We ran DFT-r2SCAN on a Zn atom (bonded to 4 O; 2.70 Å from the defect) at interstitial H (charge -1; as H on metal; nearest metals Zn at 1.5 Å, Zn at 2.0 Å, Zn at 2.7 Å, Zn at 2.8 Å and Zn at 3.0 Å) in Ga-Zn-O in the amorphous phase (Ga:Zn at. ratio 1:5) (remark: not checked against measurements; a learned potential made the glass; usually not the lowest form at this charge; without the cell's charged background, about 0.2 eV higher per unit of positive charge; with the core hole its sign may differ) and found that its initial-state Zn 1s core-level binding energy shift relative to the Zn average in the defect-free film is -0.08 eV and its initial-state Zn 1s core-level binding energy shift relative to the same atom in the defect-free structure is 0.04 eV.
We ran DFT-r2SCAN on a Zn atom (bonded to 4 O; 2.42 Å from the defect) at interstitial H (charge -1; as a hydroxyl; nearest metals Zn at 2.3 Å, Zn at 2.4 Å, Ga at 2.6 Å, Zn at 2.6 Å and In at 3.0 Å) in amorphous oxide with a metal composition of In:Ga:Zn = 1:3:6 (remark: not checked against measurements; a learned potential made the glass; metals trap two of the electrons, and in HSE06 such forms are almost never as stable as charge +1; includes a lasting rearrangement of the glass; without the cell's charged background, about 0.2 eV higher per unit of positive charge; with the core hole its sign may differ) and found that its initial-state Zn 1s core-level binding energy shift relative to the Zn average in the defect-free film is 0.26 eV and its initial-state Zn 1s core-level binding energy shift relative to the same atom in the defect-free structure is -0.44 eV.
When a Zn atom (bonded to 6 O; 3.83 Å from the defect) at an O vacancy with one H 2.4 Å away (charge -1; as H on metal; the missing O was bonded to 3 In and 1 Ga; the metals nearest to the vacant site are Ga at 1.4 Å, In at 1.9 Å, In at 2.1 Å, In at 2.5 Å and Ga at 3.4 Å) in amorphous form of InGaZnO₄ is calculated with DFT-r2SCAN (remark: not checked against measurements; a learned potential made the glass; it may ionize in a larger cell; metals trap two of the electrons, and in HSE06 such forms are almost never as stable as charge +1; without the cell's charged background, about 0.2 eV higher per unit of positive charge; with the core hole its sign may differ), the initial-state Zn 1s core-level binding energy shift relative to the Zn average in the defect-free film is -0.18 eV and the initial-state Zn 1s core-level binding energy shift relative to the same atom in the defect-free structure is 0.02 eV.
When a Zn atom (bonded to 4 O; 3.13 Å from the defect) at an O vacancy holding two H (charge 0; as two H on metals; the missing O was bonded to 3 In and 1 Zn; nearest metals In at 2.0 Å, In at 2.1 Å, Zn at 2.5 Å, In at 2.6 Å and Zn at 3.2 Å) in amorphous oxide with a metal composition of In:Ga:Zn = 2:1:3 is calculated with DFT-r2SCAN (remark: not checked against measurements; a learned potential made the glass; with the core hole its sign may differ), the initial-state Zn 1s core-level binding energy shift relative to the Zn average in the defect-free film is -0.04 eV and the initial-state Zn 1s core-level binding energy shift relative to the same atom in the defect-free structure is 0.16 eV.
We ran DFT-r2SCAN on a Zn atom (bonded to 4 O; 3.86 Å from the defect) at interstitial H (charge -1; as a hydroxyl; nearest metals Zn at 2.5 Å, Zn at 2.6 Å, Zn at 2.6 Å, Zn at 2.7 Å and In at 2.7 Å) in amorphous In-Zn oxide (In:Zn = 1:5) (remark: not checked against measurements; a learned potential made the glass; it may ionize in a larger cell; metals trap two of the electrons, and in HSE06 such forms are almost never as stable as charge +1; includes a lasting rearrangement of the glass; without the cell's charged background, about 0.2 eV higher per unit of positive charge; with the core hole its sign may differ) and found that its initial-state Zn 1s core-level binding energy shift relative to the Zn average in the defect-free film is -0.28 eV and its initial-state Zn 1s core-level binding energy shift relative to the same atom in the defect-free structure is -0.47 eV.
We ran DFT-r2SCAN on a Zn atom (bonded to 4 O; 2.59 Å from the defect) at an O vacancy holding two H (charge 0; as two H on metals; the missing O was bonded to 3 In; nearest metals In at 1.9 Å, In at 2.3 Å, In at 2.4 Å, Zn at 3.2 Å and Zn at 3.3 Å) in In-Zn-O in the amorphous phase (In:Zn at. ratio 1:1) (remark: not checked against measurements; a learned potential made the glass; includes a lasting rearrangement of the glass; with the core hole its sign may differ) and found that its initial-state Zn 1s core-level binding energy shift relative to the Zn average in the defect-free film is 0.01 eV and its initial-state Zn 1s core-level binding energy shift relative to the same atom in the defect-free structure is -0.24 eV.
We ran DFT-r2SCAN on a Zn atom (bonded to 4 O; to 5 O without the defect; 3.42 Å from the defect) at interstitial H (charge -1; as H on metal; nearest metals Zn at 1.7 Å, Zn at 1.7 Å, Ga at 2.6 Å, Ga at 3.0 Å and Zn at 3.4 Å) in amorphous Ga-Zn oxide (Ga:Zn = 1:1) (remark: not checked against measurements; a learned potential made the glass; the structure isn't a minimum in HSE06; usually not the lowest form at this charge; without the cell's charged background, about 0.2 eV higher per unit of positive charge; with the core hole its sign may differ) and found that its initial-state Zn 1s core-level binding energy shift relative to the Zn average in the defect-free film is 0.43 eV and its initial-state Zn 1s core-level binding energy shift relative to the same atom in the defect-free structure is 0.27 eV.
When a Zn atom (bonded to 4 O; 2.69 Å from the defect) at an O vacancy holding one H (charge +1; as H on metal; the missing O was bonded to 1 Ga and 3 Zn; nearest metals Zn at 2.0 Å, Zn at 2.2 Å, Ga at 2.3 Å, Zn at 2.7 Å and Zn at 3.3 Å) in amorphous In-Ga-Zn oxide (In:Ga:Zn = 2:1:2) is calculated with DFT-r2SCAN (remark: not checked against measurements; a learned potential made the glass; without the cell's charged background, about 0.2 eV higher per unit of positive charge; with the core hole its sign may differ), the initial-state Zn 1s core-level binding energy shift relative to the Zn average in the defect-free film is 0.69 eV and the initial-state Zn 1s core-level binding energy shift relative to the same atom in the defect-free structure is 0.52 eV.
When a Zn atom (with a share of the trapped electrons; neighbours O at 1.99, 2.03 and 2.18 Å; nearest metal In at 2.72 Å; 1.41 Å from the defect) at an O vacancy (charge 0; the missing O was bonded to 2 In and 2 Zn; nearest metals Zn at 1.4 Å, In at 1.8 Å, Zn at 2.3 Å, In at 3.1 Å and Zn at 3.2 Å) in amorphous oxide with a metal composition of In:Ga:Zn = 1:3:2 is calculated with DFT-r2SCAN (remark: not checked against measurements; a learned potential made the glass; with the core hole its sign may differ), the initial-state Zn 1s core-level binding energy shift relative to the Zn average in the defect-free film is 0.87 eV and the initial-state Zn 1s core-level binding energy shift relative to the same atom in the defect-free structure is 0.53 eV.
When a Zn atom (bonded to 4 O and 1 H; to 5 O without the defect; 2.13 Å from the defect) at interstitial H (charge -1; as H on metal; nearest metals Zn at 1.5 Å, Zn at 1.8 Å, Zn at 2.1 Å, Zn at 2.7 Å and Zn at 3.1 Å) in amorphous In-Zn oxide (In:Zn = 1:3) is calculated with DFT-r2SCAN (remark: not checked against measurements; a learned potential made the glass; usually not the lowest form at this charge; without the cell's charged background, about 0.2 eV higher per unit of positive charge; with the core hole its sign may differ), the initial-state Zn 1s core-level binding energy shift relative to the Zn average in the defect-free film is 0.34 eV and the initial-state Zn 1s core-level binding energy shift relative to the same atom in the defect-free structure is -0.01 eV.